Calculated properties

| crystal | symmetry | system | functional | remark | result |
|---|---|---|---|---|---|
| 4H-SiC | P63mc | P on C's site next to interstitial C, on the quasi-cubic site of C, net spin 1 μB at charge +2 and 0 μB at charge +1, in a metastable form at charge +1 | HSE06 hybrid DFT | the pair isn't bound at some charges; such values missed their lab check | PL FWHM (0 K, electron capture, initial charge +2) 0.32 eV; emission linewidth at 0 K for hole capture by the +1 charge state 0.45 eV |
| (111) surface of germanium with every outermost atom terminated by a single hydrogen atom | - | etch step (*Ge)2Ge(OH)2 + H2O(g) + NH3(g) → (*Ge)Ge(OH)3 + *GeH + NH3(g) (H2O breaking the Ge-Ge back bond, with NH3 as the proton's relay; once the site has reacted with 1 H2O), cell area 1.25 nm² | r2SCAN+rVV10 | its k-points omit Γ, so the gap may be too wide | energy of the highest occupied state of the initial slab, referenced to vacuum -4.83 eV; LUMO level of the slab before the etch step (E_vac = 0) -3.28 eV; slab HOMO energy vs. vacuum after reaction, with any gas-phase product removed -4.75 eV; E_LUMO of the reacted slab (E_vac = 0, any gas product removed) -3.22 eV |
| OH-terminated m-ZrO2(-111) (4.5 bridging OH nm⁻²) | - | C atom (in C10H31N5Ta; bonded to 3 H and N; one of 10 alike) of reacted Ta(NMe2)5 (turned into C10H31N5Ta (with H from the slab, on O)), adsorbed at an areal density of 0.75/nm² | HSE06 ΔSCF on r2SCAN+rVV10 geometries | its lab check passed, but had no case like this; other products may be lower | C 1s core-level binding energy (CLBE, from the surface's pre-adsorption vacuum level, aligned to one measured peak) 290.45 eV |
| ordered In0.25Al0.75P | #215 | Ti on the In site (TiIn), ordered phase of the alloy | r2SCAN meta-GGA | - | nearest-neighbour distance d_NN of Ti (neighbour: P), charge +1 2.41 Å; Ti displacement from the ideal lattice site, charge state +1 0.01 Å; nearest-neighbour distance d_NN of Ti (neighbour: P), charge 0 2.45 Å; Ti displacement from the ideal lattice site, charge state 0 0.01 Å; nearest-neighbour distance d_NN of Ti (neighbour: P), charge -1 2.48 Å; Ti displacement from the ideal lattice site, charge state -1 0.00 Å |
| amorphous oxide with a metal composition of In:Ga:Zn = 10:1:1 | - | O atom (bonded to 4 In; 3.97 Å from the defect) at interstitial H (charge -1; as H on metal; nearest metals In at 1.8 Å, In at 2.6 Å, In at 2.9 Å, In at 3.0 Å and In at 3.1 Å) | r2SCAN meta-GGA | not checked against measurements; a learned potential made the glass; the structure isn't a minimum in HSE06; usually not the lowest form at this charge; without the cell's charged background, about 0.2 eV higher per unit of positive charge; with the core hole its sign may differ | initial-state ΔBE(O 1s) vs. the O mean in the defect-free film -0.44 eV; O 1s BE shift (initial state only, same atom, defective minus pristine) -0.04 eV |
| SiH2Cl adsorbed on Si-terminated tetragonal WSi2(112) precovered with 14.5 Si per nm² | - | 1.24 nm² cell | r2SCAN+rVV10//rev-vdW-DF2 | the same calculation in rev-vdW-DF2 missed its lab check on clean surfaces; the surface itself rearranges; the search may have missed a lower arrangement of the layer | formation energy relative to SiH4(g), HCl(g) and H2(g) -1.94 eV; ΔΔE_ads vs. clean surface (positive = weaker binding) -0.14 eV |
| amorphous oxide with a metal composition of In:Ga:Zn = 3:2:1 | - | Zn atom (bonded to 4 O; 2.57 Å from the defect) at interstitial H (charge +1; as a hydroxyl; nearest metals Ga at 2.4 Å, Zn at 2.4 Å, Zn at 2.6 Å, In at 2.6 Å and In at 2.7 Å) | r2SCAN meta-GGA | not checked against measurements; a learned potential made the glass; without the cell's charged background, about 0.2 eV higher per unit of positive charge; with the core hole its sign may differ | initial-state ΔBE(Zn 1s) vs. the Zn mean in the defect-free film 0.41 eV; Zn 1s BE shift (initial state only, same atom, defective minus pristine) 0.04 eV |
| cubic Y2O3 | Ia-3 | Ni on Y's site, on the Y site with 6 O neighbours at a mean 2.28 Å, net spin 1 μB at charge 0 and 2 μB at charge -1 | DD-r2SCAN | the carrier changes its orbital on the way; the host also self-traps holes; from an extrapolated curve; such barriers missed their lab check, and real ones can be far lower | classical thermal barrier for hole capture from the 1D configuration-coordinate model, starting charge state -1 0.10 eV |
| amorphous oxide with a metal composition of In:Ga:Zn = 2:1:3 | - | Zn atom (bonded to 4 O; 3.25 Å from the defect) at an O vacancy (charge +2; the missing O was bonded to 3 In and 1 Zn; nearest metals In at 2.2 Å, Zn at 2.4 Å, In at 2.4 Å, In at 2.5 Å and Zn at 2.8 Å) | r2SCAN meta-GGA | such values missed their lab check; a learned potential made the glass; the sign means little, as η is near 1 | ⁶⁷Zn quadrupolar coupling constant C_Q 26.8 MHz; quadrupole asymmetry parameter η 0.99 |
| a-Al2SiO5 | - | reaction Si-O + H2 → Si-H + H-O of one molecule with one Si-O bond, attack on the Si of one SiO4 unit, at a 1.61 Å bond selected for a low-lying product, leaving O shared by 1 Si and 1 Al at an angle of 113° | rev-vdW-DF2 on r2SCAN+rVV10 geometries | not checked against measurements; a learned potential made the glass; other bonds change too; the search is unsure in glasses with a metal | initial-state energy (molecule next to the bond) referenced to the free gas and the bare glass -0.16 eV |
| amorphous gallium zinc oxide with an atomic Ga:Zn ratio of 1:1 | - | Ga atom (bonded to 4 O; 3.93 Å from the defect) at interstitial H (charge -1; as H on metal; nearest metals Zn at 1.7 Å, Ga at 1.8 Å, Zn at 3.1 Å, Zn at 3.2 Å and Ga at 3.2 Å) | LAK on r2SCAN geometries | such values missed their lab check; a learned potential made the glass; usually not the lowest form at this charge | ⁷¹Ga NMR quadrupolar coupling parameter C_Q 23.3 MHz |
| BN (boron nitride) | #216 | N recoil, PKA coordinated by 4 B, 184-atom supercell, 0 K, recoil about 3° off [110] and 33° from the direction to a bonded neighbor, impact parameter 0.1 Å with the N atom 2.5 Å ahead, single trajectory, PKA energy 29.7 eV | r2SCAN molecular dynamics | - | PKA displacement at t = 2.78 fs 0.54 Å; PKA displacement at t = 3.93 fs 0.73 Å; PKA displacement at t = 5.16 fs 0.91 Å; PKA displacement at t = 8.14 fs 1.25 Å; PKA displacement at t = 11.86 fs 1.58 Å; PKA displacement at t = 17.09 fs 1.85 Å |